Calculations on an O atom (bonded to 3 In and 1 Ga; 3.41 Å from the defect) at an O vacancy holding one H (charge -1; as H on metal; the missing O was bonded to 2 In and 1 Ga; nearest metals In at 1.6 Å, In at 2.0 Å, In at 2.9 Å, In at 3.5 Å and Ga at 3.5 Å) in amorphous InGaZnO4 of low density (5.24 g/cm³) with HSE06 on r²SCAN geometries (remark: such values missed their lab check; a learned potential made the glass; metals trap two of the electrons, and in HSE06 such forms are almost never as stable as charge +1) yield a nuclear quadrupole coupling constant C_Q of ¹⁷O of -3.39 MHz.